Simulation summary

We ran PBEsol on InNa$_5$F$_8$ (I$\bar{4}$) and found that its V/N is 12 Å3/atom.
When ZnCdBeSe$_3$ (Imm2) (ε_[010] = -1.2%, uniaxial) is calculated with PBEsol, the V/N is 22 Å3/atom.
When PtSe$_2$ (Pa$\bar{3}$) is calculated with mTASK, the computed band gap is 0.0 eV. When PtSe2 (1T, P-3m1) is measured, the band gap is 0.62 eV (film, bilayer, scanning tunneling spectroscopy).
We ran PBEsol on Ni$_2$PtPdGe$_2$ (P4mm) and found that its N(E) within ~0.2 eV of E$_F$ is 0.193 states/eV per atom.
When RaO (P6$_3$/mmc) is calculated with r²SCAN, the V/N is 23 Å3/atom.
When TiZr$_3$O$_8$ (P$\bar{4}$3m) ((001) plane strained biaxially by -1.2%) is calculated with DD-r2SCANH, the computed lowest direct band-gap energy E$_{dir}$ is 5.613 eV.
We ran PET-OMat-S (machine-learned potential) on LiYbAu2P2 (P-3m1) and found that its E$_f$ is -0.7 eV atom⁻¹.
We ran PET-OMAD-S (machine-learned potential) on AgAuC$_4$N$_4$ (P2/c) (remark: doubtful: it relaxed to a cell whose proportions differ from the given one's by over 8%) and found that its E$_f$ is 0.6 eV atom⁻¹.
We ran LDA on CdLiPS$_4$ (I$\bar{4}$) (remark: doubtful: it includes the strain energy of another functional's geometry) and found that its E$_f$ is -0.7 eV atom⁻¹.
We ran LDA on hexagonal La2O2S (P-3m1) (-3% uniaxial strain along [1-100]) and found that its computed band gap is 2.7 eV.
We ran r2SCAN+D3(BJ) on AlGa$_3$Se$_3$S (P3m1) and found that its absorption edge at α = 10 μm⁻¹ is 3.177 eV, its reflectance (589 nm) is 23.43 %, its index of refraction at 589 nm is 2.876, its k (589 nm) is 0.039, its index of refraction at 193 nm is 1.940 and its k (193 nm) is 2.227.
When CaPd3Ge (Imma) is calculated with PBEsol, the frequency of the lowest Γ-point optical mode (negative values denote imaginary frequencies) is 63.40 cm^-1.
When Sn$_2$AlCo$_2$ (P$\bar{3}$m1) is calculated with MACE-MPA-0 (machine-learned potential) (remark: without LO-TO splitting), the top zone-centre optical mode is 275 cm^-1.
We ran PBEsol on BiAuCs$_2$ (Cmcm) and found that its polycrystalline shear wave velocity is 0.820 km s⁻¹ and its Θ$_D$ (elastic) is 78.65 K.
When CS2 (Pa-3) (+0.8% biaxial strain in the (001) plane) is calculated with HSE06+D3, the computed lowest direct band-gap energy E$_{dir}$ is 4.490 eV, the elastic strain energy is -0.009 meV per atom and the mean in-plane stress (negative in compression) is 0.045 GPa.
When TlKCl$_2$ (R$\bar{3}$m) is calculated with LDA, the V/N is 29 Å3/atom.